Simulation summary

| Crystal | Space group | System | Functional | Remark | ⁹¹Zr quadrupole coupling constant C$_{Q}$ [MHz] |
|---|---|---|---|---|---|
| HfZrO$_{4}$ | Pc | oxygen divacancy (VO–VO), polar orthorhombic phase, Hf and Zr in alternate (001) planes, charge -1, spin 1/2, on the O site with 2 Hf and 2 Zr at a mean 2.19 Å and the O site with 2 Hf and 2 Zr at a mean 2.19 Å, about C1 symmetry, nucleus: Zr with 6 O at 2.09 to 2.33 Å, 3.44 Å from the atom with the most spin | DD-PBE0 on HSE06 geometries | not checked against measurements; this charge is never the stable one | -21.3 |
| monoclinic ZrO$_{2}$ | P2$_{1}$/c | copper dopant on a zirconium site (CuZr), charge -2, spin 1/2, about C1 symmetry, nucleus: Zr with 7 O at 1.99 to 2.29 Å, 3.75 Å from the atom with the most spin | DD-PBE0 on HSE06 geometries | not checked against measurements | -31.4 |